Computed values

ion-pair production in the gas phase (e + ScCl3(PH3) → ScCl2(PH3)⁺ + Cl⁻ + e); CCSD(T)//ωB97X-D3(BJ) (remark: not checked against measurements); thermodynamic threshold energy at 0 K 8.10 eV
C15 HfZn2; optB88-vdW//rev-vdW-DF2 (remark: not checked against measurements); ΔH_f -0.20 eV atom⁻¹
iron disilicide (space group #123), randomly distributed Fe_Si substitutional defects, defect concentration 6.2 per 100 sites overall, 9% on the Si sublattice, FM starting configuration, frozen lattice, orientationally averaged, 1/ρ = 1/ρ_↑ + 1/ρ_↓; r²SCAN + Kubo-Greenwood on PBEsol geometries (remark: not checked against measurements; spin mixing could raise it; the true value may be far higher, owing to localization; the host has few or slow carriers, so it may be off severalfold; functionals differ widely on it; this functional tends to overestimate metals' moments); electrical resistivity in the T → 0 limit 228 μΩ·cm; ρ_res/c (c = defect concentration) 36 μΩ cm per % of sites
16-formula-unit anatase TiO2 cell containing 1 Sc_Ti and 1 F_O, lowest-energy configuration found, zero stress; PBEsol (remark: the same calculation in r2SCAN+rVV10 missed its lab check; these methods wrongly put other TiO2 phases below rutile); energy difference ΔE relative to the rutile structure -49.1 meV per formula unit